DFT results

Formula	Symmetry	Method	Real relative permittivity (n² − k²) at 633 nm	Absorptive part ε2 of the complex permittivity for 633 nm light
SrPdP	P-6m2, no. 187	r2SCAN	0.80	8.0
Hf4CuGe4	C2/m	r2SCAN	5.1	19
Sc3Ni2Rh	P4/mmm, no. 123	r2SCAN	-2.9	7.6
Am2ZrTiO6	I4/m, no. 87	r2SCAN+U	5.2	0.67